Calculated properties

We ran PET-MAD-S 1.6+D3(BJ) (machine-learned potential) on LuScInN3 (space group Imm2) and found that its formation energy is -1.50 eV atom⁻¹. When GeBiSb3Te7 (space group P3m1) is calculated with DFT-PBEsol (remark: doubtful: it includes the strain energy of another functional's geometry), the formation energy is -0.13 eV atom⁻¹. We ran DFT (LDA) on NiCo₅Ti₄ (space group P4/mmm) (remark: doubtful: it includes the strain energy of another functional's geometry) and found that its formation energy is -0.32 eV atom⁻¹. When MoHfSe₄ (space group P3̄m1) is calculated with PBE+D3(BJ), the formation energy is -0.85 eV atom⁻¹. When GaScSe₂Te (space group R3m) is calculated with optB88-vdW, the formation energy is -0.99 eV atom⁻¹. We ran DFT-PBE on Al₃In₂CuO₈ (space group Cm) and found that its formation energy is -2.13 eV atom⁻¹. When 2H-indium arsenide is calculated with PET-OMAD-S+D3(BJ) (machine-learned potential), the formation energy is -0.12 eV atom⁻¹. Experiment gives InAs (cubic, F-43m) a formation enthalpy of -58 kJ/mol, or -0.301 eV/atom. We ran SevenNet-0 (machine-learned potential) on HfZrGeSnO₈ (space group I4̄) and found that its formation energy is -2.55 eV atom⁻¹. When SrZrO2S (space group P4/mmm) is calculated with r²SCAN+D3(BJ), the formation energy is -3.02 eV atom⁻¹. When Pt2Ni2GeSi3 (space group Pm) is calculated with PET-OMat-S (machine-learned potential), the formation energy is -0.51 eV atom⁻¹. We ran DFT-PBEsol on Ni4N (space group Pm-3m) and found that its formation energy is 0.05 eV atom⁻¹. We ran DFT-PBEsol on Pt₆ZrSi₆ (space group P6/mmm) and found that its formation energy is -0.48 eV atom⁻¹. When Heusler Co2FeSn (space group Fm-3m) is calculated with DFT (LDA) (remark: doubtful: it includes the strain energy of another functional's geometry), the formation energy is 0.00 eV atom⁻¹. When SnSi₂CO₈ (space group C2) is calculated with DFT (LDA), the formation energy is -2.26 eV atom⁻¹. We ran DFT (LDA) on Mo₂WNbS₈ (space group P3m1) (remark: doubtful: it includes the strain energy of another functional's geometry) and found that its formation energy is -1.10 eV atom⁻¹. When KLiMoN2 (space group P-4m2) is calculated with PET-OMat-S (machine-learned potential), the formation energy is -0.39 eV atom⁻¹.